Computed values

crystal  symmetry  system  functional  remark  result
PtS4Se2Sn2  -  neutral Sn vacancy defect (next to 3 S and 3 Se) in a sheet, 27-atom supercell  r²SCAN  doubtful  VBM depth below vacuum 6.23 eV
AuGaZr  Pnma, No. 62  Zn-on-Ga substitution, site fraction 1/8  r2SCAN+rVV10  doubtful: it includes the strain energy of another functional's geometry  energy of substitution 1.15 eV
IrLaZn(0 0 1) surface  Pnma, No. 62  t_film = 12.3 Å  r2SCAN+SOC  doubtful: it includes the strain energy of another functional's geometry  surface energy γ 1.21 J m-2
Si11C3  Cm  Sb substituting for Si (site 7 of 11), 1 in 33  GFN1-xTB (tight binding)  -  DOS near EF (about ±0.4 eV) 0.138 states/eV per atom